Simulation summary

r2SCAN+rVV10 run on As2Se3 in C2/m, Zr on As's site, on the 4i site with 6 Se neighbours at a mean 2.68 Å finished: nearest-neighbour distance dNN of Zr (neighbour: Se), charge +1 = 2.63 Å, displacement of Zr from the lattice site in charge state +1 = 0.10 Å, nearest-neighbour distance dNN of Zr (neighbour: Se), charge -1 = 2.59 Å, displacement of Zr from the lattice site in charge state -1 = 0.13 Å
DD-RSH-CAM run on cristobalite-like GeSe2 in I-42d, Zr incorporated on the Ge sublattice finished: nearest-neighbour distance dNN of Zr (neighbour: Se), charge +2 = 2.55 Å, displacement of Zr from the lattice site in charge state +2 = 1.88 Å, nearest-neighbour distance dNN of Zr (neighbour: Se), charge 0 = 2.52 Å, displacement of Zr from the lattice site in charge state 0 = 0.02 Å, nearest-neighbour distance dNN of Zr (neighbour: Se), charge -2 = 2.57 Å, displacement of Zr from the lattice site in charge state -2 = 0.44 Å